Simulation summary

crystal & space group & case & theory & result \\
\hline
AgInSeS & R3m & 1 + 1 superlattice & PET-OMat-S (machine-learned potential) & largest normal-mode wavenumber at the simulation cell's Brillouin-zone center 210.2 cm^-1 \\
TiNbC & P-3m1 & 2/2 superlattice & HSE06 & E_f -0.70 eV per atom \\
lithium metathioborate & I-42d & - & r²SCAN+D4 & lowest photon energy hν with α ≥ 10 μm⁻¹ 4.890 eV; reflectance (589 nm) 17.52 %; n at 589 nm 2.440; extinction coefficient at 589 nm 0.000; n at 193 nm 3.198; extinction coefficient at 193 nm 1.725 \\
FeCoRuGe & F-43m & 1/1 superlattice & GGA-PBEsol & E_f -0.14 eV per atom \\
V₄C₂SnGe & P-6m2 & 1/1 superlattice & PET-MAD-S 1.6 (machine-learned potential) & Debye temperature derived from elastic moduli 506.1 K \\
HfScNb₂ & Cmm2 & - & HSE06 & V/N 20.7 Å³/atom \\
Cu₂AuGaSe₂S₂ & Fmm2 & 1/1 superlattice & GGA-PBEsol & V/N 20.2 Å³/atom \\
Sc₂Co₃Ir₃B₄ & P6/mmm & 2/2 superlattice & GGA-PBEsol & density of states N(E) averaged over approximately EF ± 0.4 eV 0.518 states/eV per atom \\